Simulation summary

| crystal | space group | system | functional | calculated band gap [eV] |
|---|---|---|---|---|
| Mg3LaY2Ir3 | Amm2, #38 | (010) surface plane, film 6.3 angstroms in thickness | r2SCAN | 0.00 |
| Sc5ZrAu4 | P4/mmm, #123 | (110) surface plane, film 7.0 angstroms in thickness | HSE06 | 0.00 |